Simulation summary

With GGA-PBEsol, we obtain for Fe<sub>4</sub>TeSeO<sub>12</sub> (Cmmm) a mean separation ⟨d⟩ between selenium and its 6 closest neighbors of 1.945 Å. With GGA-PBEsol, we obtain for Pb<sub>6</sub>Sn<sub>4</sub>SeS<sub>3</sub>Te<sub>6</sub> (C2) a mean separation ⟨d⟩ between selenium and its 6 closest neighbors of 3.062 Å and a mean separation ⟨d⟩ between sulfur and its 6 closest neighbors of 3.000 Å. With GGA-PBE, we obtain for La<sub>3</sub>SeS<sub>2</sub> (Immm) a mean separation ⟨d⟩ between selenium and its 6 closest neighbors of 3.024 Å. With GGA-PBEsol, we obtain for Pb6Sn4Se3STe6 (C2) a mean separation ⟨d⟩ between selenium and its 6 closest neighbors of 3.068 Å and a mean separation ⟨d⟩ between sulfur and its 6 closest neighbors of 2.995 Å.